Computed values

L12 Ni3Ge (Pm-3m), (311) surface, 6.4 Å film by r²SCAN => work function Φ 4.7 eV